crystal  symmetry  method  free-carrier plasma energy without interband screening [eV]  lowest bare plasma energy over all polarisations [eV]  lowest bulk plasmon energy [eV]  fraction of incident sunlight absorbed by an opaque specimen [%]  T_vis of a 10 nm film [%]  width of the hyperbolic frequency range [eV]
CoMnTa  Imma  r²SCAN  3.00  2.83  20.25  39  14  0.00